DFT results

1. BaHfS$_4$ (space group C2/c, #15): r2SCAN ΔE$_f$ -1.6 eV/atom
2. Mg$_2$Hg$_3$ZnS$_6$ (space group P3m1, #156): HSE06 calculated band gap 1.5 eV
3. GaCoF6 (space group R-3): r2SCAN mean atomic volume 12 A^3/atom
4. Ca$_2$TiO$_4$ (space group I4/mmm, #139): TASK (remark: doubtful) CBM effective mass 0.65 m_e